Computed values

Compound	Symmetry	Case	experiment	Theory	net magnetization [μ_B/atom]
MnFeCoNi	I-4m2, #119	-	MnFeCoNi (fcc, Fm-3m): saturation moment per atom = 0.19 μB (as-cast, not at 0 K)	LDA	0.8
Ti2FeCo2	Immm	-1% uniaxial strain along [001]	-	PBEsol	0.3
RuCo3NiAg3	P1, #1	43% unlike-species pairs, P1 ordering	-	PBEsol	0.8
Ti4MnAu3	P4/mmm, #123	-	-	LDA	0.0
Mn2O3	R-3	-	-	r2SCAN	0.0
C4H8CuN2O4	P21/c, #14	pressurized to 6 GPa	-	r2SCAN+rVV10	0.1
WCrIr6	P4/mmm, #123	-	-	r2SCAN	0.3
Pt5NiPd4	P4/mmm, #123	-	-	TASK	0.4
PdNi2Zn	P4/mmm, #123	lattice fixed to that of PdNi2Al	-	PBEsol+SOC	0.3
Na2HgMnCl6	R3, #146	FM state	-	PBEsol+U	0.5
Eu6Pt2Au	P-31m	-	-	LDA (VWN)	4.6
Co2NiPd	P21/m, #11	-	-	r2SCAN	1.2
UCoP2	P4/nmm	-	-	HSE06	0.7
MnFe14Si	Cmmm	+2.25% uniaxial strain along [100]	-	PBEsol	1.8
PdRuF6	P-3, #147	-	-	r2SCAN	0.0
PbTi2NbO6	Fm-3m, #225	pressurized to 8 GPa	-	PBEsol	0.2